Computed values

formula	system	theory	remark	quadrupole coupling C_Q of ¹⁷O [MHz]
amorphous In-Ga-O with In:Ga = 3:1	O atom (bonded to 3 In and 1 Ga at 1.89 to 2.28 Å), defect-free, quenched sample 5	LAK on r2SCAN geometries	such values missed their lab check; a learned potential made the glass	1.55